First-principles data

We ran PBE+D3(BJ) on orthorhombic Mg₂Se₃Sn (Immm, No. 71) and found that its electron effective mass m* is 0.29 m0.